Computed values

Formula	Space group	Method	Result
KNaAl2Si2Te2Se6	P1	HSE06	calculated smallest direct gap 2.62 eV; calculated band gap in the presence of spin-orbit coupling 2.62 eV
Mg2ZnO3	Immm	HSEsol	calculated smallest direct gap 5.54 eV; crystal density 4.86 g/cm^3; E_hull (compound itself excluded from the hull) 30 meV atom⁻¹
CuV2O6	P21/c	HSE06	calculated smallest direct gap 3.81 eV; crystal density 3.59 g/cm^3; E_hull (compound itself excluded from the hull) 5 meV atom⁻¹
HfTi2O6	Pbcn	r²SCAN+U	calculated smallest direct gap 3.73 eV